crystal	space group	system	method	remark	result
metathesis reaction SiH(CH$_3$)$_3$ + AlH$_3$ → SiH$_2$(CH$_3$)$_2$ + AlH$_2$(CH$_3$) in the gas phase	-	-	ωB97M-V//ωB97X-D3(BJ)	not checked against measurements	reaction enthalpy at 298 K 1.0 kJ/mol; Gibbs energy of reaction at 100 °C and 1 bar -9.6 kJ/mol; Gibbs energy of reaction at 200 °C and 1 bar -12.1 kJ/mol; Gibbs energy of reaction at 300 °C and 1 bar -14.5 kJ/mol; Gibbs energy of reaction at 400 °C and 1 bar -16.8 kJ/mol
amorphous In-Ga-O with In:Ga = 1:1	-	O atom (bonded to 3 In and 1 Ga; 2.71 Å from the defect) at interstitial H (charge -1; as H on metal; nearest metals In at 1.9 Å, In at 2.3 Å, In at 2.7 Å, In at 3.2 Å and Ga at 3.4 Å)	r2SCAN	not checked against measurements; a learned potential made the glass; usually not the lowest form at this charge; without the cell's charged background, about 0.2 eV higher per unit of positive charge; with the core hole its sign may differ	initial-state O 1s binding-energy shift (relative to its element's mean in the defect-free film) -0.14 eV; initial-state O 1s binding-energy shift (relative to the same atom without the defect) -0.19 eV
[Al(CH$_3$CH(CH$_2$)CH$_3$)2Br] adsorbed on the Al$_3$Sc(111) slab with both Al and Sc in its terminating layer	-	-	rev-vdW-DF2	this method missed its lab check on binding energies	harmonic free energy of adsorption at 10 Pa (200 °C) -0.48 eV; harmonic free energy of adsorption at 10 Pa (300 °C) -0.17 eV; harmonic free energy of adsorption at 10 Pa (400 °C) 0.13 eV
aluminum- and silicon-doped Pca2_1 Hf$_{0.5}$Zr$_{0.5}$O$_2$ with the two dopants on 6.25% and 3.12% of the cation sites respectively and 1.56% of the O sites vacant for charge compensation	-	stress-free, one quasi-random Zr15Hf14Al2SiO63 cell, uniform polarization reversal with oxygen crossing the cation planes, through Pbcm	r2SCAN	not checked against measurements; the polar phase is strongly distorted	switching barrier 165.2 meV per formula unit; energy of the reversed state relative to the start, with the dopants left in place 7.9 meV per formula unit; spontaneous polarization (half the charge switched along c) 83.3 μC/cm²
one He atom on free-standing monolayer h-BN with a four-atom hole (one N and its three neighbours) whose 6 rim atoms are replaced by O	-	-	HSE06-D3(BJ) on r²SCAN+rVV10 geometries	r2SCAN+rVV10 missed its lab check on the few such cases measured	adsorption energy (in its physisorption well, negative if bound) -0.025 eV
transfer of CO from adsorbed Ru(CO) to the Ru(10$\bar{1}$1) surface, leaving a Ru adatom	-	-	RPBE//rev-vdW-DF2	this method puts whole depositions too far uphill	reaction energy (each species adsorbed separately) -0.09 eV
AlCTa$_2$	P6$_3$/mmc	V$_{Al}$ migration, self-diffusion	r2SCAN	this method missed its lab check; diffusion in real samples may be far faster	activation energy of diffusion with equilibrium vacancies (against bulk Al) 3.60 eV
second intermediate species in Si–N bond rupture via H$_3$PO$_4$ attack on Si(NH$_2$)$_2$F-NHSiH$_3$ (a molecular model of silicon nitride) in water	-	no further explicit waters, etchant at 1 mol/L, associative path; at this point: adduct	B3LYP-D4/C-PCM	-	Si-N distance (bond to the leaving group) 1.948 Å; Si-O distance (new bond) 1.665 Å; angle between the new bond and the bond to the leaving group 91 degrees
InGaZnO$_4$ in the amorphous phase	-	Zn atom (neighbours O at 1.92, 1.99, 2.01 and 2.01 Å; H at 1.76 Å; nearest metal Zn at 2.79 Å; 1.76 Å from the defect) at interstitial H (charge 0; as H on metal; nearest metals Zn at 1.7 Å, Zn at 1.8 Å, In at 2.4 Å, Zn at 2.5 Å and In at 3.2 Å)	r2SCAN	a learned potential made the glass; this form is never the stable one in HSE06	net s spin on the atom (in its PAW sphere) -0.010 electrons; net p spin on the atom (in its PAW sphere) -0.003 electrons; net d spin on the atom (in its PAW sphere) 0.069 electrons
baddeleyite-type HfO$_2$	-	B on the Hf site, charge -1, B relaxed off the site, like an interstitial beside a vacancy, no free-carrier scattering, averaged over directions	PBEsol (partly with r²SCAN force constants) + T-matrix and Boltzmann transport	the same calculation in r2SCAN missed its lab check on dopants that give free carriers; the defect's scattering is probably a little low; the host's anharmonic force constants fit less well than usual	lattice thermal conductivity at 300 K (1e17 defects/cm³) 13.1 W/(m K); lattice thermal conductivity at 300 K (1e18 defects/cm³) 13.1 W/(m K); lattice thermal conductivity at 300 K (1e19 defects/cm³) 12.6 W/(m K); lattice thermal conductivity at 300 K (1e20 defects/cm³) 9.80 W/(m K); lattice thermal conductivity at 300 K (1e21 defects/cm³) 4.64 W/(m K)
decomposition of the SiH adsorbate to H and Si adatoms on nickel (111)	-	-	r²SCAN+rVV10//rev-vdW-DF2	not checked against measurements	reaction energy (each species adsorbed separately) -0.13 eV
AlSc	Pm$\bar{3}$m	Cl trapped at a vacancy of Sc, Cl next to 1 Al and 4 Sc, one Al atom moved from its own site to a site of Sc, including the vacancy's formation, Cl taken from Cl2 gas, removed Sc referred to the pure element	r2SCAN	not checked against measurements	solution energy (without zero-point energy) 1.02 eV; solution energy (with zero-point energy) 1.05 eV
hydroxylated ($\bar{1}$11) surface of monoclinic ZrO$_2$ with 4.5 bridging OH groups per nm²	-	surface Zr atom (bonded to 6 O, and to Cl of the adsorbate; 1.5 Å below the adsorbate-free surface's top heavy atom; one of 2 alike) beside the adsorbed product of the step O-H* + HfCl4 → O-HfCl3* + HCl, coverage 0.75 per nm²	HSE06 ΔSCF on r²SCAN+rVV10 geometries	its lab check passed, but had no case like this; its calibration, in a metal, may not carry over; the product may have lower forms; less sure for a transition metal in a compound	core-level Zr 3d5/2 binding energy (from the vacuum level of the adsorbate-free surface, calibrated to one measured line) 185.98 eV
amorphous In-Ga-O with In:Ga = 3:1	-	In atom (bonded to 4 O at 2.06 to 2.13 Å), defect-free, quenched sample 1	LAK on r²SCAN geometries	such values missed their lab check, which had only other elements; a learned potential made the glass	quadrupole coupling C_Q of ¹¹⁵In -181 MHz
P-doped SiGe (F-43m, 6.25% of Si sites substituted, 1.5×10²¹ cm⁻³)	-	ordered alloy, periodic array of neutral dopants, at the undoped r2SCAN lattice, no spin-orbit coupling	r2SCAN	the same calculation in HSE06 missed its lab check; the sampled k-points may miss some valleys	Fermi level above the valence band edge 1.115 eV; optical effective mass of the electrons 0.406 m_e; unscreened plasma energy 2.23 eV
V_O in amorphous In-Ga-Zn-O (In:Ga:Zn = 3:2:1 at. ratio)	-	174-atom sample no. 1	HSE06 (relaxed in HSE06)	a learned potential made the glass; not checked against measurements; the RPA puts such levels lower in energy	transition level below conduction band (+2/0, between each charge's most stable site) -0.10 eV